1. HF attack on a WO2(OH)-OWO2OH cluster representing WO3 with W–O bond rupture in aqueous medium, no additional explicit waters, 1 M etchant, path with the incoming group binding the metal first: ωB97M-V/C-PCM//B3LYP-D4 (remark: this method missed its lab check; includes the metal's uptake of water; the metal may hold too few waters; forms with a further bridge, which can be much lower, were left out) G_rel of the reactant complex (RC) at 25 °C, with the infinitely separated reactants set to zero 19.3 kJ/mol, Gibbs free energy difference ΔG at 25 °C of transition state 1 (W-F formation accompanied by H transfer) with respect to the sum of the isolated reactants 16.5 kJ/mol, Gibbs free energy change from the separated reactants to the bond-intact intermediate bearing a new non-water ligand on the metal center at 25 °C -40.2 kJ/mol, ΔG‡(TS2) with respect to the separated reactants for W–O bond scission at 25 °C 10.9 kJ/mol, free energy of the product complex with respect to the isolated reactants at 25 °C 8.4 kJ/mol
2. CCHCC(O)CH2CH2CC on the (100) surface of iridium: optB88-vdW//rev-vdW-DF2 (remark: the same calculation in rev-vdW-DF2 missed its lab check) formation energy (gas-phase references: CH4, H2O, H2) 7.61 eV
3. wurtzite-type Zn0.67Mg0.33O containing Sc at 12.5% of cation sites and charge-balancing cation vacancies at 6.25% of cation sites, zero pressure, one Zn23Mg16Sc6O48 SQS, single-domain state: HSE06 (remark: not checked against measurements; functionals disagree widely) piezoelectric constant e33 1.99 C/m²
4. Ti2AlN in P63/mmc, one B atom captured by the N monovacancy, 6 Ti around B, vacancy creation plus B insertion, α-boron and elemental N reservoirs: r²SCAN (remark: not checked against measurements) solution energy E_sol excluding zero-point energy 2.97 eV
5. ZnO(10-10) (wurtzite), fluorinated, 11.9 F per square nanometre, Cl atom (in AlCl2; bonded to Al; Cl-Al 2.16 Å) of reacted AlCl3 (split into AlCl2 (on F and O) and Cl (on Zn)), adsorption density 0.75 nm⁻²: r²SCAN+rVV10 (remark: the surface is metastable, as it has a lower form; other products may be lower) height relative to the topmost heavy atom of the surface before adsorption 0.4 Å
6. reaction Ti(CH3CH(CH3)O)* → Ti(CH3C(CH3)O)* + H* on Si/Ti-terminated Ti5Si3(0001): r²SCAN+rVV10//rev-vdW-DF2 (remark: this method puts whole depositions too far uphill; run without spin, with rev-vdW-DF2's change with spin added; the program warned about an electronic state) reaction energy for separately adsorbed reactants and products -1.07 eV
7. Ruddlesden-Popper Sr5Ti4O13 with 2 Sn for Ti in 2 formula units, lowest arrangement found, stress-free, space group Cc, the ideal Ruddlesden-Popper cell's axes a ≤ b: GGA-PBEsol (remark: the same calculation in r2SCAN+rVV10 missed its lab check; functionals disagree on whether it's polar; the cell is polar, so this may be a frozen ferroelectric's response) ω_soft (E ∥ a) 88 cm-1, frequency of the soft mode polarized along b 88 cm-1, c-axis soft-mode frequency 174 cm-1, soft-mode share of the a-axis lattice permittivity 0.11, soft-mode fraction of the ionic dielectric constant along b 0.11, c-axis soft-mode contribution normalized to the c-axis ionic dielectric constant 0.10
8. clean Si(001)-2x1 with its in-plane lattice constant changed by −1.5%, reaction Bi (adatom) + Si (top layer) → Bi (top layer) + Si (adatom) (an adatom's exchange into the top layer), slab model with a 2.29 nm² lateral cell: transition-state theory on HSE06-D3(BJ)//r²SCAN+rVV10 (remark: not checked against measurements; a structure isn't fully relaxed; its electronic state is in doubt; may be too high, as neighbouring dimers tilt alike at a saddle) log₁₀ of the first-order rate constant for barrier crossing at 400 °C, in s⁻¹ 3.6, log₁₀ of the first-order rate constant for barrier crossing at 600 °C, in s⁻¹ 5.8, log₁₀ of the first-order rate constant for barrier crossing at 800 °C, in s⁻¹ 7.1, log₁₀ of the first-order rate constant for barrier crossing at 1000 °C, in s⁻¹ 8.1
9. OH-terminated amorphous HfO2 (6.7 OH nm⁻²), F atom (bonded to Ti; accepting an H bond from O; one of 3 alike) of intact adsorbed TiF4, adsorption density 0.84 nm⁻²: r²SCAN on r²SCAN+rVV10 geometries (remark: one small patch, and a learned potential made the glass; partly dissociated, with a bond stretched by over 18%; a bond of the surface opens) ground-state partial charge on F from Bader analysis -0.68 e, Bader charge on F in the core-hole state, including the charge of the hole 0.02 e, increase in the adsorbate's Bader electron population with the core hole (an overestimate of the charge transfer) 0.24, initial-state F 1s CLS range over like atoms (max − min) 0.23 eV
10. a-In-Ga-O (cation ratio In:Ga = 1:5), O atom (bonded to 3 Ga; to 1 In and 3 Ga without the defect; 2.89 Å from the defect) at an O vacancy (charge 0; the missing O was bonded to 3 Ga; nearest metals Ga at 1.5 Å, Ga at 1.6 Å, Ga at 2.1 Å, Ga at 3.3 Å and Ga at 3.4 Å): r²SCAN (remark: such values missed their lab check; a learned potential made the glass) NQCC C_Q for ¹⁷O 2.97 MHz, electric-field-gradient (EFG) asymmetry η 0.11
11. amorphous In-Ga-Zn oxide (In:Ga:Zn = 2:3:1), O atom (neighbours Ga at 1.88 Å (which has 5 O), Ga at 1.89 Å (5 O), In at 2.21 Å (6 O)), defect-free, quenched sample 6, 1 eV broadening, energy scale calibrated to ZnO's measured peak: LAK with a full core hole on r²SCAN geometries (remark: not checked against measurements; a learned potential made the glass) O K-edge absorption cross section at the 1st of 2 peaks 1.22 Mb, O K-edge XAS peak cross-section (peak 2 of 2) 0.67 Mb
12. corundum (Al2O3), Al-site Pt (Pt_Al), spin-polarized, total moment 1 μB at charge state +2 and 0 μB at charge state +1: HSE06 (remark: such energies were too low in their lab check) Eem for electron capture at q = +2 (vertical, if radiative) 6.99 eV, vertical photoionization energy for hole emission from charge state +2 1.12 eV
13. InAl3As4 in P-43m, In-site Cu (Cu_In), atomically ordered alloy: HSE06 (remark: this method missed its lab check on levels) ZPL energy for electron capture by the -1 charge state 1.18 eV, Franck-Condon shift dFC for capture of an electron by a center of charge -1 0.19 eV, average phonon energy ⟨ħω⟩ for electron trapping at a defect of charge -1 29 meV, S (Huang–Rhys, lower bound) for e⁻ capture at q = -1 6.5, classical NMP barrier (e⁻ capture, initial charge state -1) 1.29 eV, vertical emission energy for radiative electron capture by the -1 state 0.99 eV
14. amorphous InGaZnO4, O atom (bonded to 1 In, 2 Ga and 1 Zn; 3.23 Å from the defect) at an O vacancy with one H 2.3 Å away (charge +1; as H on metal; the missing O was bonded to 1 In, 1 Ga and 2 Zn; the metals nearest to the vacant site are Ga at 2.0 Å, Zn at 2.2 Å, Zn at 2.4 Å, In at 3.0 Å and Ga at 3.1 Å): LAK on r²SCAN geometries (remark: such values missed their lab check; a learned potential made the glass) NQCC C_Q for ¹⁷O -2.44 MHz
15. a-Ga-Zn-O (cation ratio Ga:Zn = 1:5), O atom (bonded to 4 Zn at 1.91 to 2.08 Å), quenched sample no. 5, free of defects: r²SCAN with semicore states (remark: such values missed their lab check; a learned potential made the glass) NQCC C_Q for ¹⁷O -2.22 MHz
16. 4H-SiC in P63mc, defect pair of Si-site Ti and O in an interstitial position (Ti_Si–O_i), lowest-energy structure taken separately for each charge: HSE06 (remark: not checked against measurements) trace of the relaxation volume tensor for q = +1, EF at the VBM 14.1 Å³, relaxation volume in charge state +1 with the Fermi level at the conduction band minimum 14.5 Å³, strain derivative of the defect formation energy, dE_f/dε, for biaxial tension in the (001) plane, q = +1, EF at the VBM -561 meV/%, rate of change of the formation energy with uniaxial-stress tensile strain along [100], q = +1, Fermi energy at the valence band edge, lowest value over orientations -274 meV/%, upper limit over orientations of the formation energy vs. tensile strain slope, uniaxial stress along [100], charge +1, Fermi energy at the valence band edge -119 meV/%
17. a-In-Ga-O (cation ratio In:Ga = 1:2), O atom (neighbours Ga at 1.80 Å (which has 4 O), Ga at 1.86 Å (4 O), In at 2.22 Å (5 O)), quenched structure 8, no defects, broadening of 1 eV, energy axis shifted so the ZnO peak matches experiment: LAK with a full core hole on r²SCAN geometries (remark: not checked against measurements; a learned potential made the glass) O K-edge absorption cross section at the 1st of 2 peaks 0.86 Mb, O K-edge XAS peak cross-section (peak 2 of 2) 0.97 Mb
18. Ge(111) surface with each topmost Ge atom bonded to one H atom, etch step (*Ge)3GeCl + HCl(g) → (*Ge)2GeCl2 + *GeH (HCl breaking the Ge-Ge back bond), simulation box with 1.25 nm² in-plane area: r²SCAN+rVV10 (remark: its k-points omit Γ, so the gap may be too wide) energy of the highest occupied state of the initial slab, referenced to vacuum -4.99 eV, vacuum-referenced lowest unoccupied eigenvalue of the slab prior to the step -3.50 eV
19. a-In-Zn-O (cation ratio In:Zn = 1:1), O atom (bonded to 1 In and 3 Zn; to 1 In and 2 Zn without the defect; 3.19 Å from the defect) at interstitial H (charge +1; as a hydroxyl; nearest metals Zn at 2.5 Å, Zn at 2.6 Å, Zn at 2.6 Å, In at 2.6 Å and In at 2.8 Å): r²SCAN (remark: not checked against measurements; a learned potential made the glass; without the cell's charged background, about 0.2 eV higher per unit of positive charge; with the core hole its sign may differ) initial-state O 1s core-level shift (CLS) from the mean O binding energy in the defect-free film -0.13 eV, defect-induced initial-state shift in the O 1s binding energy of the same atom 0.37 eV
20. oxygen ingress at the Al/Ni-terminated (110) face of NiAl, O overlayer of areal density 5.7 nm⁻² (4 atoms per cell), most weakly held atom penetrating from its optimal site on the surface to its optimal site no more than 2.15 Å beneath it, remainder left adsorbed: r²SCAN+rVV10 + harmonic transition-state theory on rescaled rev-vdW-DF2 geometries and vibrations (remark: not checked against measurements; metastable, as a structure with another adatom moved lies lower; the saddle leads to a state with another adatom moved) decimal logarithm of the rate constant k in reciprocal seconds at 200 °C -7.7, decimal logarithm of the rate constant k in reciprocal seconds at 300 °C -4.1, decimal logarithm of the rate constant k in reciprocal seconds at 400 °C -1.6
21. otherwise clean In0.25Ga0.75N(10-10), reaction Mg(C5H5)2(g) + NH2* → NH(MgC5H5)* + C5H6(g) (exchange with a surface group; the two bonds swap partners) at a surface Ga atom, a neighbouring N bears H, 1.39 nm² cell: r²SCAN+rVV10 (remark: not checked against measurements; a higher saddle may lie on the way; a lower path may exist; crowded by its periodic images; one random arrangement of the alloy; the saddle covers only a later part of the step; the saddle covers only part of the step) Eb,rev referenced to the adsorbed products 0.47 eV
22. alpha-cristobalite SiO2 (101) surface carrying 4.9 × 10¹⁴ single silanols/cm², band of the C-C stretch of CH bonded to two C (mixed with the bend of CH bonded to two C; the 3rd highest in wavenumber of 4 such; one mode per cell) at the reacting site after the step O-H* + SiPh(OMe)3 → O-SiPh(OMe)2* + MeOH, computational cell 1.6 nm² in area: r²SCAN+rVV10 (remark: such values missed their lab check in r2SCAN+rVV10; the product may have lower forms) harmonic vibrational wavenumber ν̃ 1324 cm-1
23. CH2C(CH2)NCHC* → CH2C(CH2)N* + CHC* on Si/NiSi2(111) (Si-terminated substrate, 15.6 added Si/nm²), slab area 1.15 × 10⁻¹⁴ cm² per cell: harmonic transition-state theory on rev-vdW-DF2 (remark: this method missed its lab check on clean surfaces' barriers; the surface itself rearranges; the barrier may be too high, as the path starts above the reactants' lowest state) log10 of the forward rate constant in s⁻¹ at 200 °C -0.2, log10 of the forward rate constant in s⁻¹ at 300 °C 2.3, log10 of the forward rate constant in s⁻¹ at 400 °C 4.0
24. aqueous-phase Ge-H cleavage reaction between HF and the Ge(GeH3)(SiH3)2-H cluster representing SiGe, direct mechanism with no adduct intermediate, 3 additional explicit waters, etchant concentration 1 mol/L: ωB97M-V/SMD//B3LYP-D4 (remark: this method missed its lab check; the change with temperature is unreliable; ωB97M-V's barriers for Ge and SiGe are far above those from measured etch rates) ΔG‡(80 °C, largest rise from reactants or any earlier minimum) 158.2 kJ/mol, log10 of the per-bond transition state theory rate in s⁻¹ at 80 °C in 1 M etchant -10.5
25. slab model of the tetragonal ZrO2 (110) surface (P42/nmc, free-standing, 6 cation layers), indexing cell 3.6 Å × 3.6 Å × 5.2 Å, HF uptake of 2 per 26 Å² per side: HSE06 on r²SCAN+rVV10 geometries (remark: not checked against measurements; the bare film is only metastable; it may have no barrier to the lower form; sensitive to the arrangement of H; only metastable) change in ionization potential relative to the bare film (from the bulk VBM, averaged over both surfaces) -0.50 eV
26. the reaction MoO(PhEt)* → Mo(PhEt)* + O* on Mo(321) precovered with 13.2 O per nm², 1.67 nm² cell, PhEt: ethylbenzene: harmonic transition-state theory on optB88-vdW//rev-vdW-DF2 (remark: the same calculation in rev-vdW-DF2 missed its lab check on clean surfaces' barriers; the layer has a lower arrangement that the search missed; the barrier may be too high, as the path starts above the reactants' lowest state; may be too fast, as any rise to the separated fragments isn't counted) log10 of the forward rate constant in s⁻¹ at 200 °C -6.6, log10 of the forward rate constant in s⁻¹ at 300 °C -3.1, log10 of the forward rate constant in s⁻¹ at 400 °C -0.7
27. Ni(CH3N(CH3)CH2C(CH3)O)(dmap) adsorbed on Al-terminated Ni2Al3(10-11), dmap: 1-dimethylamino-2-propoxide: rev-vdW-DF2 (remark: a bond is so stretched that an adsorbate may be little more than its pieces) d_max(C-N) within the adsorbate 1.50 Å, adsorbate Ni–N bond length 2.12 Å
28. cubic Y2O3 in Ia-3, Cu on Y's site, charge +2, spin 1, on the Y site with 6 O at a mean 2.28 Å, about C1 symmetry, nucleus: Cu with 4 O at 1.85 to 1.90 Å, part of the defect, 3.05 Å from the atom with the most spin: PBEsol on HSE06 geometries (remark: a lower, rearranged state exists) integrated spin magnetization in the atom's Voronoi volume 0.047 electrons
29. the reaction Hf(CpH)Cl2* → HfCl2* + CpH* on Hf/N-terminated HfN(100): rev-vdW-DF2 (remark: this method missed its lab check; only an estimate, as no saddle converged) reaction barrier measured from the adsorbed reactant 1.02 eV
30. one Br atom on free-standing graphene with a divacancy whose 4 rim atoms are replaced by N and O in turn, at its landing site: HSE06-D3(BJ) on r²SCAN+rVV10 geometries total spin magnetic moment 1 Bohr magnetons
31. adsorbate-free InSb(110), reaction H2O(g) → OH* + H* (dissociative adsorption; OH goes to the In atom and H to the Sb atom) at two bonded surface atoms (bare In and bare Sb), slab model with a 1.80 nm² lateral cell: r²SCAN+rVV10 new O-In bond length in the product 2.01 Å, new H-Sb bond length in the product 1.75 Å
32. gaseous AlCl3(NHMe2), name: trichloro(dimethylamine)aluminium: G0W0@ωB97X-D3(BJ)//ωB97X-D3(BJ) (remark: not checked against measurements) vertical ionization energy from occupied level 2 (counted from the HOMO, degenerate levels as one) 11.5 eV, vertical ionization energy from occupied level 3 (counted from the HOMO, degenerate levels as one) 11.8 eV, vertical ionization energy from occupied level 4 (counted from the HOMO, degenerate levels as one) 11.8 eV, vertical ionization energy from occupied level 5 (counted from the HOMO, degenerate levels as one) 13.0 eV, vertical ionization energy from occupied level 6 (counted from the HOMO, degenerate levels as one) 13.0 eV, vertical ionization energy from occupied level 7 (counted from the HOMO, degenerate levels as one) 14.7 eV